First-principles data

- Cl5 Cs1 Li4 (Pmc2_1): r2SCAN, for one domain at 0 K absolute c-axis piezoelectric strain coefficient d33 31.1 pC/N
- Cu1 Ge1 S7 Sm3 (P6_3): r2SCAN, for one domain at 0 K absolute c-axis piezoelectric strain coefficient d33 27.9 pC/N
- F3 K3 Mo1 O3 (R3): r2SCAN, for one domain at 0 K absolute c-axis piezoelectric strain coefficient d33 19.0 pC/N
- wurtzite MgS (P6_3mc): r2SCAN, for one domain at 0 K absolute c-axis piezoelectric strain coefficient d33 12.4 pC/N
- B1 Dy1 O3 (P2_12_12_1): r2SCAN, for one domain at 0 K absolute c-axis piezoelectric strain coefficient d33 0.0 pC/N
- Ba4 O10 Ti3 (Fmm2): r2SCAN, for one domain at 0 K absolute c-axis piezoelectric strain coefficient d33 23.2 pC/N
- B1 O5 Si1 Sm1 (P3_1): r2SCAN, for one domain at 0 K absolute c-axis piezoelectric strain coefficient d33 1.2 pC/N
- Cu1 Ge1 La3 O7 (P6_3): r2SCAN, for one domain at 0 K absolute c-axis piezoelectric strain coefficient d33 11.5 pC/N
- Ag1 Bi1 Br6 Li2 (C2): r2SCAN+rVV10, for one domain at 0 K absolute c-axis piezoelectric strain coefficient d33 0.0 pC/N
- Ba1 Ge1 Li2 Se4 (I-42m): r2SCAN, for one domain at 0 K absolute c-axis piezoelectric strain coefficient d33 0.0 pC/N
- Ba1 Br1 Cl1 (F-43m): r2SCAN+rVV10, for one domain at 0 K absolute c-axis piezoelectric strain coefficient d33 0.0 pC/N
- w-BN (P6_3mc): r2SCAN, for one domain at 0 K absolute c-axis piezoelectric strain coefficient d33 1.2 pC/N
- NaCaLaN2 (P3m1): r2SCAN+rVV10, for one domain at 0 K absolute c-axis piezoelectric strain coefficient d33 13.6 pC/N
- NaZnVO4 (I-4): r2SCAN, for one domain at 0 K absolute c-axis piezoelectric strain coefficient d33 0.0 pC/N
- 2H-SiC (P6_3mc): r2SCAN, for one domain at 0 K absolute c-axis piezoelectric strain coefficient d33 0.6 pC/N
- As1 F12 Na2 Sb1 (P-3): a symmetry test for piezoelectricity absolute c-axis piezoelectric strain coefficient d33 0.0 pC/N, maximum thickness-mode coupling k_t² for longitudinal bulk acoustic waves 0.0 %, maximum longitudinal piezoelectric strain coefficient 0.0 pC/N, maximum longitudinal piezoelectric stress coefficient 0.00 C/m², maximum e31,f 0.00 C/m², piezoelectric voltage coefficient g33 along the direction of its maximum 0 mV m/N
- Br1 Cl2 Li2 Na1 (Cmc2_1): r2SCAN, for one domain at 0 K absolute c-axis piezoelectric strain coefficient d33 39.9 pC/N
- Li4Al3Si3O12Cl (P-43n): r2SCAN, for one domain at 0 K absolute c-axis piezoelectric strain coefficient d33 0.0 pC/N
- Ba1 Nb2 O6 (R3m): r2SCAN, for one domain at 0 K absolute c-axis piezoelectric strain coefficient d33 24.5 pC/N
- hexagonal BaCl2: r2SCAN, for one domain at 0 K absolute c-axis piezoelectric strain coefficient d33 0.0 pC/N
- Ga1 N1 O1 Zn1 (P3m1): r2SCAN, for one domain at 0 K absolute c-axis piezoelectric strain coefficient d33 5.2 pC/N
- Ba1 H1 O3 Sc1 (Pmc2_1): r2SCAN, for one domain at 0 K absolute c-axis piezoelectric strain coefficient d33 15.1 pC/N
- ZrO(SO4) (I-4m2): PBEsol, for one domain at 0 K absolute c-axis piezoelectric strain coefficient d33 0.0 pC/N
- K2 S3 (Cmc2_1): r2SCAN+rVV10, for one domain at 0 K absolute c-axis piezoelectric strain coefficient d33 0.2 pC/N